Computed values

TaMo3Se7Te [P1, no. 1], Sb dopant on a Se site (SbSe) (site 1 of 7), 1 in every 14 substituted
functional: optB88-vdW
remark: doubtful: it includes the strain energy of another functional's geometry
substitution energy: 1.9 eV

Ti5Sn3 [P63/mcm, no. 193], As dopant on a Sn site (AsSn), 1 in every 12 substituted
functional: hybrid DFT (HSE06)
remark: doubtful: it includes the strain energy of another functional's geometry
substitution energy: -1.4 eV

silver aluminate [P63/mmc, no. 194], Re dopant on an Al site (ReAl), 1 in every 8 substituted
functional: SevenNet-0 (machine-learned potential)
substitution energy: 5.4 eV

Ta2GaC MAX phase, Ge dopant on a C site (GeC), 1 in every 8 substituted
functional: hybrid DFT (HSE06)
substitution energy: 5.2 eV

wurtzite CdTe [P63mc], Sn substituting for Te, 1 in 18
functional: PBEsol+D3(BJ)
remark: doubtful: it includes the strain energy of another functional's geometry
substitution energy: 2.6 eV

WMo4Ge10 [Fmmm, no. 69], As dopant on a Ge site (AsGe) (next to 5 Ge, 2 Mo and 3 W), 1 in every 30 substituted
functional: DFT (r2SCAN)
substitution energy: 0.2 eV

Mg2Zn5O7 [C2/m, no. 12], In dopant on a Zn site (InZn) (site 1 of 3), 1 in every 15 substituted
functional: DFT (r2SCAN)
remark: doubtful
substitution energy: 1.7 eV

MoPd12Sn3 [P4/mmm, no. 123], Sb dopant on a Sn site (SbSn) (site 1 of 2), 1 in every 6 substituted
functional: r2SCAN+rVV10
substitution energy: 0.6 eV

ScHf2Al9 [P4/mmm, no. 123], Ga dopant on an Al site (GaAl) (site 4 of 4), 1 in every 36 substituted
functional: MACE-MPA-0 (machine-learned potential)
substitution energy: 0.0 eV

CaMgY2Au4 [R-3m, no. 166], Zr dopant on a Ca site (ZrCa), 1 in every 4 substituted
functional: rev-vdW-DF2
remark: doubtful: it includes the strain energy of another functional's geometry
substitution energy: 0.6 eV

KFeO2 [I-42d], Mn substituting for Fe, 1 in 8
functional: DFT (PBEsol)
substitution energy: -0.5 eV

Fe4Al3B2 [P4/mmm, no. 123], Co dopant on a Fe site (CoFe) (14-fold site), 1 in every 16 substituted
functional: DFT (r2SCAN)
substitution energy: -0.6 eV

famatinite Cu3SbS4 [I-42m, no. 121], Zr dopant on a Sb site (ZrSb), 1 in every 4 substituted
functional: hybrid DFT (HSE06)
remark: doubtful: it includes the strain energy of another functional's geometry
substitution energy: -3.4 eV

MgAl6HfN8 [C2/m, no. 12], S dopant on a N site (SN) (site 2 of 4), 1 in every 16 substituted
functional: hybrid DFT (HSE06)
remark: doubtful: it includes the strain energy of another functional's geometry
substitution energy: 3.9 eV

L12 TiRh3, Mo dopant on a Rh site (MoRh), 1 in every 24 substituted
functional: DFT (PBEsol)
substitution energy: 0.9 eV

zinc oxide [F-43m, no. 216], Co dopant on a Zn site (CoZn), 1 in every 16 substituted
functional: DFT (PBEsol)
substitution energy: 1.9 eV

UAsSb [P4/nmm, no. 129], Sn dopant on an As site (SnAs), 1 in every 8 substituted
functional: SevenNet-l3i5 (machine-learned potential)
substitution energy: 2.1 eV

SnGeBi2Te5 [R3m, no. 160], S dopant on a Te site (STe) (next to 6 Bi), 1 in every 20 substituted
functional: rVV10
substitution energy: -0.4 eV

Ta3S5 [P1, no. 1], Cl dopant on a S site (ClS) (site 7 of 10), 1 in every 20 substituted
functional: r2SCAN+D3(BJ)+SOC
remark: doubtful: it includes the strain energy of another functional's geometry
substitution energy: 0.4 eV

1T-vanadium diselenide, Bi dopant on a Se site (Bi_Se), 1 in every 18 substituted
functional: rVV10
substitution energy: 1.1 eV

fluorite-type PtAl2 [Fm-3m], Cd substituting for Pt, 1 in 16
functional: MS0
remark: doubtful
substitution energy: 3.1 eV

lanthanum titanium trioxide [R-3c, no. 167], N dopant on an O site (NO), 1 in every 18 substituted
functional: r2SCAN+D3(BJ)
substitution energy: 2.1 eV

A15 V3Pt [Pm-3n], Pb substituting for Pt, 1 in 8
functional: PET-OMat-S (machine-learned potential)
substitution energy: 2.9 eV

orthorhombic CaGe2O5, C dopant on an O site (CO) (site 3 of 4), 1 in every 20 substituted
functional: SevenNet-l3i5 (machine-learned potential)
substitution energy: 6.7 eV

platinum(II) sulfide [P42/mmc, no. 131], Sc dopant on a Pt site (ScPt), 1 in every 16 substituted
functional: DFT (r2SCAN)
substitution energy: -2.4 eV

beryllium telluride [P42/mnm, no. 136], Bi dopant on a Te site (BiTe), 1 in every 16 substituted
functional: PBEsol+D3
remark: doubtful: it includes the strain energy of another functional's geometry
substitution energy: 2.2 eV

InGaAsSb [P-4m2], P substituting for As (next to 4 Ga), 1 in 8
functional: hybrid DFT (HSE06)
remark: doubtful: it includes the strain energy of another functional's geometry
substitution energy: 0.2 eV

BaIn4Ga3 [P4/mmm], Sr substituting for Ba, 1 in 4
functional: PET-OMat-S (machine-learned potential)
substitution energy: 0.4 eV

Ba3NiO4 [R-3c, no. 167], Se dopant on a Ni site (SeNi), 1 in every 4 substituted
functional: DFT (r2SCAN)
substitution energy: 1.1 eV

Nb3Ir [Pm-3n, no. 223], Cu dopant on a Nb site (CuNb), 1 in every 24 substituted
functional: DFT (PBEsol)
remark: doubtful
substitution energy: 1.2 eV

Zr4MnRh3 [P4/mmm, no. 123], Ta dopant on a Zr site (TaZr) (8-fold site), 1 in every 16 substituted
functional: r2SCAN+SOC
substitution energy: 1.1 eV

TiAl2 [I41/amd], W substituting for Ti, 1 in 8
functional: r2SCAN-L
remark: doubtful: it includes the strain energy of another functional's geometry
substitution energy: 1.3 eV